Calculated properties

Q: What does DFT (PBEsol) give for RbPtO6Cl (P312) (+0.5% uniaxial strain along [0001])?
A: The strain energy is 0.070 meV per atom and the σ (uniaxial, tension positive) is 0.315 GPa.

Task: estimate the spline MEAM (force field) result for Si (Ia-3) (-1% biaxial strain in the (001) plane).
Answer: strain energy 3.086 meV per atom and mean in-plane normal stress in the tension-positive convention -2.654 GPa

Q: What does MACE-MPA-0 (machine-learned potential) give for CsPbInCl6 (P312) (-2.4% uniaxial strain along [11-20], other dimensions held)?
A: The strain energy is 1.411 meV per atom and the σ (uniaxial, tension positive) is -0.468 GPa.

Q: What does r²SCAN+rVV10 give for Sc2FeRuIn2 (Amm2) (+3.6% uniaxial strain along [100])?
A: The strain energy is 11.77 meV per atom and the σ (uniaxial, tension positive) is 5.983 GPa.

Task: estimate the DFT (r2SCAN) result for monoclinic NaAlSe$_2$ (No. 15) (-0.8% biaxial strain in the (001) plane).
Answer: strain energy 0.317 meV per atom and mean in-plane normal stress in the tension-positive convention -0.254 GPa

Task: estimate the MEAM (force field) result for omega-Ti (-0.75% uniaxial strain along [0001]).
Answer: strain energy 0.577 meV per atom and σ (uniaxial, tension positive) -1.382 GPa

Task: estimate the DFT (PBEsol) result for orthorhombic Ba$_3$Sr$_4$O$_7$ (No. 71) (-3.6% uniaxial strain along [001]).
Answer: strain energy 9.086 meV per atom and σ (uniaxial, tension positive) -4.392 GPa

Task: estimate the PET-OMat-S (machine-learned potential) result for orthorhombic Zr$_2$RuSi$_2$ (No. 71) (+1% uniaxial strain along [001], other dimensions held).
Answer: strain energy 1.532 meV per atom and σ (uniaxial, tension positive) 2.858 GPa

Task: estimate the PET-OMAD-S (machine-learned potential) result for monoclinic ordered Sc$_{0.5}$Al$_{0.25}$Ga$_{0.25}$N (No. 12) (-1.2% biaxial strain in the (001) plane).
Answer: strain energy 3.615 meV per atom and mean in-plane normal stress in the tension-positive convention -4.875 GPa

Task: estimate the PET-OMAD-S (machine-learned potential) result for tetragonal Y$_3$Rh$_2$Ag (No. 123) (+1.5% biaxial strain in the (001) plane).
Answer: strain energy 3.741 meV per atom and mean in-plane normal stress in the tension-positive convention 1.948 GPa

Q: What does DFT (PBEsol) give for orthorhombic ordered K$_{0.5}$Na$_{0.5}$Mg$_{0.25}$Zn$_{0.75}$P (No. 42) (+3% uniaxial strain along [100], other dimensions held)?
A: The strain energy is 5.085 meV per atom and the σ (uniaxial, tension positive) is 2.457 GPa.

Task: estimate the PET-OMAD-S+D3(BJ) (machine-learned potential) result for Ga2AlNP2 (Imm2) (-2% biaxial strain in the (001) plane).
Answer: strain energy 6.123 meV per atom and mean in-plane normal stress in the tension-positive convention -3.007 GPa

Task: estimate the PET-OMat-S+D3(BJ) (machine-learned potential) result for HfZrO4 (Pc) (+1% biaxial strain in the (001) plane).
Answer: strain energy 3.001 meV per atom and mean in-plane normal stress in the tension-positive convention 4.277 GPa

Task: estimate the DFT (PBEsol) result for Hg4ZnSe2Te3 (R3m) (-3% biaxial strain in the (11-20) plane).
Answer: strain energy 11.95 meV per atom and mean in-plane normal stress in the tension-positive convention -2.105 GPa

Task: estimate the PET-OMat-S (machine-learned potential) result for Ba2CdB2O6 (C2/m) (+2% uniaxial strain along [010]).
Answer: strain energy 2.572 meV per atom and σ (uniaxial, tension positive) 2.836 GPa

Task: estimate the PET-OMat-S (machine-learned potential) result for orthorhombic ordered Sn$_{0.125}$Ge$_{0.25}$Si$_{0.625}$ (No. 25) (-3.6% biaxial strain in the (100) plane, other dimensions held).
Answer: strain energy 35.06 meV per atom and mean in-plane normal stress in the tension-positive convention -7.271 GPa